Computed values

Formula  Space group  Theory  Remark  Formation energy referenced to the Cmcm phases of Y3TaO7 and Y3NbO7 [meV/atom]
ordered Y3Ta0.5Nb0.5O7  C2/m  PBE  doubtful: the cell and its end members may not have kept one structure  0.068